The reaction Ge-H* + ZrCl4 → Ge-ZrCl3* + HCl (ligand exchange on a hydrogen-ended surface) on Ge(100)-(2×1), with one H on each dimer atom (1.28 nm² cell) was studied in transition-state theory on RPBE//r2SCAN+rVV10 (remark: not checked against measurements), where its log10(rate/s⁻¹) per free site from the gas at 1 Torr, 100 °C equals -23.8, its log10(rate/s⁻¹) per free site from the gas at 1 Torr, 200 °C equals -18.4, its log10(rate/s⁻¹) per free site from the gas at 1 Torr, 300 °C equals -14.8 and its log10(rate/s⁻¹) per free site from the gas at 1 Torr, 400 °C equals -12.3.
The reaction AlMe3 → AlMe2* + Me* (dissociative adsorption) on unpassivated monoclinic WO$_{3}$(001) surface (1.08 nm² supercell) was studied in transition-state theory on RPBE//r2SCAN+rVV10 (remark: r2SCAN+rVV10 missed its lab check on barriers), where its log10(rate/s⁻¹) per free site from the gas at 1 Torr, 200 °C equals -15.9, its log10(rate/s⁻¹) per free site from the gas at 1 Torr, 300 °C equals -13.4 and its log10(rate/s⁻¹) per free site from the gas at 1 Torr, 400 °C equals -11.6.
The reaction O-WCl5* + H2O → O-WCl4(OH)* + HCl (co-reactant's ligand exchange; following O-H* + WCl6 → O-WCl5* + HCl; the grafted W is bonded to one O of the surface) on α-cristobalite SiO2(101) with 4.9 single silanols per nm² (1.63 nm² cell) was studied in transition-state theory on HSE06-D3(BJ)//r2SCAN+rVV10 (remark: r2SCAN+rVV10 missed its lab check on barriers), where its log10(r/s⁻¹) per free site from the gas at 1 Torr and 100 °C equals -6.4, its log10(r/s⁻¹) per free site from the gas at 1 Torr and 200 °C equals -4.8, its log10(r/s⁻¹) per free site from the gas at 1 Torr and 300 °C equals -3.7, its log10(r/s⁻¹) per free site from the gas at 1 Torr and 400 °C equals -2.9, its log10 k for the surface reaction of the adsorbed reactant (k in s⁻¹, 100 °C) equals -5.1 and its log10 k for the surface reaction of the adsorbed reactant (k in s⁻¹, 200 °C) equals -1.4.
Within transition-state theory on RPBE//r2SCAN+rVV10, the reaction Ta-N-H* + AlMe3 → Ta-N-AlMe2* + CH4 (next cycle's ligand exchange; following N-H* + TaCl5 → N-TaCl4* + HCl and then N-TaCl4* + NH3 → N-TaCl3(NH2)* + HCl and then N-TaCl3(NH2)* + NH3 → N-TaCl2(NH2)2* + HCl and then N-TaCl2(NH2)2* + NH3 → N-TaCl(NH2)3* + HCl and then N-TaCl(NH2)3* + NH3 → N-Ta(NH2)4* + HCl; the grafted Ta is bonded to one NH of the surface) on β-Si$_{3}$N$_{4}$(0001) with NH$_{2}$ at 6.0 × 10¹⁴ cm⁻² and NH at 6.0 × 10¹⁴ cm⁻² (cell area 1.50 nm²) (remark: r2SCAN+rVV10 missed its lab check on barriers) is found to have a log10(r/s⁻¹) per free site from the gas at 1 Torr and 300 °C of -7.3 and a log10(r/s⁻¹) per free site from the gas at 1 Torr and 400 °C of -6.4.
Within transition-state theory on RPBE//r2SCAN+rVV10, the reaction Si-H* + SiH3(NSi2H6) → Si-NSi2H6* + SiH4 (ligand's swap with surface hydrogen) on hydrogen-passivated Si(100)-2×1 surface with one H bonded to each dimer Si atom (cell area 1.18 nm²) (remark: not checked against measurements) is found to have a log10(r/s⁻¹) per free site from the gas at 1 Torr and 100 °C of -35.7, a log10(r/s⁻¹) per free site from the gas at 1 Torr and 200 °C of -28.3, a log10(r/s⁻¹) per free site from the gas at 1 Torr and 300 °C of -23.6 and a log10(r/s⁻¹) per free site from the gas at 1 Torr and 400 °C of -20.2.
The ligand transfer O* + PCl3 → O-PCl2* + Cl*, which hands Cl to a top In atom (originally bonded to 5 O) on clean bixbyite In$_{2}$O$_{3}$(111) (1.78 nm² supercell) was studied in transition-state theory on rev-vdW-DF2//r2SCAN+rVV10 (remark: not checked against measurements; a barrierless path may exist; the barrier may be largely the molecule's release from another site; the ligand ends on another atom), where its log10(rate/s⁻¹) per free site, from the gas at 1 Torr and 150 °C equals -0.1, its log10(rate/s⁻¹) per free site, from the gas at 1 Torr and 250 °C equals 0.2, its log10(rate/s⁻¹) per free site, from the gas at 1 Torr and 350 °C equals 0.5, its log10 k (k in s⁻¹) at 150 °C, starting from the adsorbed state equals 4.6, its log10 k (k in s⁻¹) at 250 °C, starting from the adsorbed state equals 6.2 and its log10 k (k in s⁻¹) at 350 °C, starting from the adsorbed state equals 7.2.
The ligand transfer F* + Zn(CH3)2 → CH3* + ZnF(CH3), which hands CH3 to a top Al atom (originally bonded to 2 O and 2 F) on a-Al$_{2}$O$_{3}$ with 7.2 F/nm² (1.11 nm² supercell) was studied in transition-state theory on RPBE//r2SCAN+rVV10 (remark: r2SCAN+rVV10 missed its lab check on barriers; one patch of a glass that a learned potential made; the surface is metastable, as it has a lower form), where its log10(rate/s⁻¹) per free site, from the gas at 1 Torr and 150 °C equals -8.1, its log10(rate/s⁻¹) per free site, from the gas at 1 Torr and 250 °C equals -6.3 and its log10(rate/s⁻¹) per free site, from the gas at 1 Torr and 350 °C equals -5.1.
The ligand transfer F* + SiHCl(CH3)2 → Cl* + SiHF(CH3)2, which hands Cl to a top Al atom (originally bonded to 5 F) on (11$\bar{2}$0)-oriented α-AlF$_{3}$ (1.39 nm² supercell) was studied in transition-state theory on rev-vdW-DF2//r2SCAN+rVV10 (remark: r2SCAN+rVV10 missed its lab check on barriers; a lower path may exist; the products lie above the transition state), where its log10(rate/s⁻¹) per free site, from the gas at 1 Torr and 150 °C equals 0.4, its log10(rate/s⁻¹) per free site, from the gas at 1 Torr and 250 °C equals 0.3, its log10(rate/s⁻¹) per free site, from the gas at 1 Torr and 350 °C equals 0.3, its log10 k (k in s⁻¹) at 150 °C, starting from the adsorbed state equals 3.4, its log10 k (k in s⁻¹) at 250 °C, starting from the adsorbed state equals 5.1 and its log10 k (k in s⁻¹) at 350 °C, starting from the adsorbed state equals 6.3.
Within transition-state theory on rev-vdW-DF2//r2SCAN+rVV10, the reaction HCl(g) → Cl* + H* (dissociative adsorption) at the two atoms of one dimer (bare As and bare As) on clean InAs(001)-β2(2×4) (outermost-layer dimer, 2.96 nm² slab cell) (remark: r2SCAN+rVV10 missed its lab check on barriers) is found to have a log10(rate/s⁻¹) per free site from the gas at 1 Torr, 400 °C of -1.2, a log10(rate/s⁻¹) per free site from the gas at 1 Torr, 550 °C of -0.3, a log10(rate/s⁻¹) per free site from the gas at 1 Torr, 700 °C of 0.3, a log10 k (s⁻¹) for barrier crossing from the adsorbed state, 400 °C of 6.1 and a log10 k (s⁻¹) for barrier crossing from the adsorbed state, 550 °C of 7.2.
The etch step CF3I(g) → CF2 (on 1 Ga) + F (on 1 Ga) + I (on 1 P) (CF3I breaking its C-I bond) on bare GaP(110) (1.25 nm² cell) was studied in transition-state theory on RPBE//r2SCAN+rVV10 (remark: not checked against measurements), where its log10(rate/s⁻¹) per free site, from the gas at 1 Torr and 25 °C equals -23.7, its log10(rate/s⁻¹) per free site, from the gas at 1 Torr and 250 °C equals -12.7 and its log10(rate/s⁻¹) per free site, from the gas at 1 Torr and 600 °C equals -6.6.
Within transition-state theory on rev-vdW-DF2//r2SCAN+rVV10, the ligand transfer F* + PCl3 → Cl* + PFCl2, which hands Cl to a top Hf atom (originally bonded to 5 F and 3 O) on fluorinated monoclinic HfO2(-111), with 18.3 F per nm² (1.31 nm² cell) (remark: r2SCAN+rVV10 missed its lab check on barriers; a lower path may exist; the starting site has a lower form; the surface is metastable, as it has a lower form) is found to have a log10(rate/s⁻¹) per free site, from the gas at 1 Torr and 150 °C of -12.0, a log10(rate/s⁻¹) per free site, from the gas at 1 Torr and 250 °C of -9.6, a log10(rate/s⁻¹) per free site, from the gas at 1 Torr and 350 °C of -7.9, a log10 k (k in s⁻¹) at 150 °C, starting from the adsorbed state of -3.6, a log10 k (k in s⁻¹) at 250 °C, starting from the adsorbed state of -0.6 and a log10 k (k in s⁻¹) at 350 °C, starting from the adsorbed state of 1.4.
Within transition-state theory on r2SCAN+rVV10, the reaction OH* + HCOOH → O2CH* + H2O (surface group's replacement) on hydroxylated rutile SnO$_{2}$(110) with 4.7 terminal OH and 4.7 bridging OH per nm² (1.29 nm² supercell) (remark: not checked against measurements; sensitive to the slab's thickness) is found to have a log10(rate/s⁻¹) per free site from the gas at 1 Torr, 100 °C of -3.1, a log10(rate/s⁻¹) per free site from the gas at 1 Torr, 200 °C of -2.4, a log10(rate/s⁻¹) per free site from the gas at 1 Torr, 300 °C of -1.9, a log10(rate/s⁻¹) per free site from the gas at 1 Torr, 400 °C of -1.5, a log10 k (s⁻¹) for barrier crossing from the adsorbed state, 100 °C of -1.5 and a log10 k (s⁻¹) for barrier crossing from the adsorbed state, 200 °C of 1.4.
Within transition-state theory on ωB97M-V//r2SCAN+rVV10 with a CCSD(T) cluster correction, the reaction SiH3(g) + H* → SiH4(g) (abstraction by a radical) at a surface C atom on H-terminated diamond(001)-(2×1) (1.01 nm² supercell) (remark: r2SCAN+rVV10 missed its lab check on barriers) is found to have a log10(rate/s⁻¹) per free site from the gas at 1 Torr, 700 °C of 0.6, a log10(rate/s⁻¹) per free site from the gas at 1 Torr, 900 °C of 1.3 and a log10(rate/s⁻¹) per free site from the gas at 1 Torr, 1100 °C of 1.8.
The reaction H2(g) + Cl* → H* + HCl(g) (exchange with a surface group; the molecule's H atom bonds to the surface group's Cl atom, and the rest of the molecule stays on the surface) at a surface In atom on otherwise bare InSb(110) (neighbouring Sb site occupied by H, cell area 1.80 nm²) was studied in transition-state theory on r2SCAN+rVV10 (remark: not checked against measurements; the products lie above the transition state), where its log10(rate/s⁻¹) per free site from the gas at 1 Torr, 300 °C equals -4.4, its log10(rate/s⁻¹) per free site from the gas at 1 Torr, 400 °C equals -3.2 and its log10(rate/s⁻¹) per free site from the gas at 1 Torr, 500 °C equals -2.3.
Within transition-state theory on rev-vdW-DF2//r2SCAN+rVV10, the reaction In(CH3)3(g) + NH2* → NH(In(CH3)2)* + CH4(g) (exchange with a surface group; the two bonds swap partners) at a surface In atom on otherwise bare InN(10$\bar{1}$0) (neighbouring N site occupied by H, cell area 1.61 nm²) (remark: not checked against measurements; other bonds change too; the surface rearranged as it relaxed) is found to have a log10(rate/s⁻¹) per free site from the gas at 1 Torr, 400 °C of 2.7, a log10(rate/s⁻¹) per free site from the gas at 1 Torr, 550 °C of 2.2 and a log10(rate/s⁻¹) per free site from the gas at 1 Torr, 700 °C of 1.8.
Within transition-state theory on HSE06-D3(BJ)//r2SCAN+rVV10, the reaction SnCl2(g) + H* → SnHCl2* (insertion in a surface bond) at a surface Sn atom next to Ge on Ge(001)-(2×1):H (2.56 nm² supercell) (remark: not checked against measurements) is found to have a log10(rate/s⁻¹) per free site from the gas at 1 Torr, 300 °C of -1.7, a log10(rate/s⁻¹) per free site from the gas at 1 Torr, 400 °C of -1.2, a log10(rate/s⁻¹) per free site from the gas at 1 Torr, 500 °C of -0.8, a log10 k (s⁻¹) for barrier crossing from the adsorbed state, 300 °C of 1.9, a log10 k (s⁻¹) for barrier crossing from the adsorbed state, 400 °C of 3.6 and a log10 k (s⁻¹) for barrier crossing from the adsorbed state, 500 °C of 4.8.
The reaction NH3(g) → NH2* + H* (dissociative adsorption) at the two atoms of one dimer (bare As and bare As) on clean GaAs(001)-c(4×4)β (the dimer is the middle one of its block, 1.28 nm² cell) was studied in transition-state theory on HSE06-D3(BJ)//r2SCAN+rVV10 (remark: r2SCAN+rVV10 missed its lab check on barriers), where its log10(rate/s⁻¹) per free site from the gas at 1 Torr, 400 °C equals -12.8, its log10(rate/s⁻¹) per free site from the gas at 1 Torr, 550 °C equals -9.9, its log10(rate/s⁻¹) per free site from the gas at 1 Torr, 700 °C equals -7.9, its log10 k (s⁻¹) for barrier crossing from the adsorbed state, 400 °C equals -6.1, its log10 k (s⁻¹) for barrier crossing from the adsorbed state, 550 °C equals -3.0 and its log10 k (s⁻¹) for barrier crossing from the adsorbed state, 700 °C equals -0.8.
Within transition-state theory on HSE06-D3(BJ)//r2SCAN+rVV10 with a CCSD(T) cluster correction, the reaction Si-H* + ZnEt2 → Si-ZnEt* + C2H6 (ligand exchange on a hydrogen-ended surface) on 4H-SiC(0001), with one H on each top Si atom (cell area 0.98 nm²) (remark: not checked against measurements; on the hexagonally stacked one of this polytype's two terraces) is found to have a log10(r/s⁻¹) per free site from the gas at 1 Torr and 100 °C of -18.0, a log10(r/s⁻¹) per free site from the gas at 1 Torr and 200 °C of -13.9, a log10(r/s⁻¹) per free site from the gas at 1 Torr and 300 °C of -11.2, a log10(r/s⁻¹) per free site from the gas at 1 Torr and 400 °C of -9.2, a log10 k for the surface reaction of the adsorbed reactant (k in s⁻¹, 100 °C) of -12.9 and a log10 k for the surface reaction of the adsorbed reactant (k in s⁻¹, 200 °C) of -7.4.
The etch step (*Ge)GeCl3 + HCl(g) → *GeH + GeCl4(g) (HCl breaking the last Ge-Ge back bond; once the site has reacted with 2 Cl2) on (100) surface of Si$_{0.5}$Ge$_{0.5}$ in the 2×1 reconstruction with one Cl at each end of every dimer (1.22 nm² cell, at the germanium atom that initially has bonds of 2.17, 2.17 and 2.18 Å to chlorine and 2.57 Å to germanium and loses the 2.57 Å bond) was studied in transition-state theory on HSE06-D3(BJ)//r2SCAN+rVV10 (remark: r2SCAN+rVV10 missed its lab check on barriers; includes the strain of a crowded layer; one random arrangement of the alloy), where its log10(r/s⁻¹) for barrier crossing per vacant site from the gas at 1 Torr and 25 °C equals -6.0, its log10(r/s⁻¹) for barrier crossing per vacant site from the gas at 1 Torr and 250 °C equals -1.7, its log10(r/s⁻¹) for barrier crossing per vacant site from the gas at 1 Torr and 600 °C equals 0.8, its log₁₀ of the surface reaction rate constant k (s⁻¹) from the adsorbed state at 25 °C equals -0.7 and its log₁₀ of the surface reaction rate constant k (s⁻¹) from the adsorbed state at 250 °C equals 4.9.
Within transition-state theory on ωB97M-V//r2SCAN+rVV10, the reaction O-AlEt2* + H2O → O-AlEt(OH)* + C2H6 (co-reactant's ligand exchange; following O-H* + AlEt3 → O-AlEt2* + C2H6; the grafted Al is bonded to one O and one OH of the surface) on amorphous Ta$_{2}$O$_{5}$ with a surface OH concentration of 4.7 per nm² (1.27 nm² supercell) (remark: r2SCAN+rVV10 missed its lab check on barriers; a lower path may exist; one patch of a glass that a learned potential made) is found to have a log10(rate/s⁻¹) per free site from the gas at 1 Torr, 200 °C of -0.5, a log10(rate/s⁻¹) per free site from the gas at 1 Torr, 300 °C of -0.1, a log10(rate/s⁻¹) per free site from the gas at 1 Torr, 400 °C of 0.3, a log10 k (s⁻¹) for barrier crossing from the adsorbed state, 100 °C of -1.5, a log10 k (s⁻¹) for barrier crossing from the adsorbed state, 200 °C of 1.5 and a log10 k (s⁻¹) for barrier crossing from the adsorbed state, 300 °C of 3.5.
Within transition-state theory on HSE06-D3(BJ)//r2SCAN+rVV10, the etch step SF4(g) → F (on 1 Zn) + SF3 (on 1 S and 1 Zn) (SF4 breaking its S-F bond) on clean zincblende ZnS(110) (1.22 nm² supercell) (remark: not checked against measurements) is found to have a log10(rate/s⁻¹) per free site, from the gas at 1 Torr and 25 °C of -14.3, a log10(rate/s⁻¹) per free site, from the gas at 1 Torr and 250 °C of -7.7, a log10(rate/s⁻¹) per free site, from the gas at 1 Torr and 600 °C of -3.9, a log10 k (k in s⁻¹) at 25 °C, starting from the adsorbed state of -12.4, a log10 k (k in s⁻¹) at 250 °C, starting from the adsorbed state of -1.8 and a log10 k (k in s⁻¹) at 600 °C, starting from the adsorbed state of 3.9.